Calculated properties

We ran HSE06 on a Ge substitutional on La (Ge_{La}) in hexagonal La2O3 (charge -2, spin 1/2, about C1 symmetry, nucleus: O with 5 La at 2.39 to 2.81 Å, 3.43 Å from the atom with the most spin) (remark: this charge is never the stable one) and found that its local p-channel spin population (PAW-sphere projection) is 0.012 electrons.